First-principles data

| compound | case | theory | minimum Pd–Te separation [Å] | ΔE_def(sheet) [eV] |
|---|---|---|---|---|
| single Pd atom on unsupported 1H-phase MoTe2 monolayer with one substitutional O at an upper-face Te site | at the first-order saddle point of the penetration path | r2SCAN+rVV10 | 2.52 | 3.57 |